Ta4SiSe8 (space group F-43m), Bi substituting for Si, 1 in 4 | HISS | density of states within about 0.4 eV of the Fermi level: 0.432 states/eV per atom
Al₂ZnY₃ (space group P4/mmm), neutral Zn vacancy (VZn), cell size N_atoms = 24 | DFT-r2SCAN | density of states within about 0.4 eV of the Fermi level: 0.571 states/eV per atom